crystal; space group; functional; result
Mg4Al5; P63/mmc; r²SCAN; worst-axis ρ_0λ 17.7 ×10⁻¹⁶ Ω m²
Zr2Cr3Ir; Cmcm; r²SCAN; "worst-axis ρ_0λ 22.1 ×10⁻¹⁶ Ω m²; charge-current spin polarization P_j -3 %"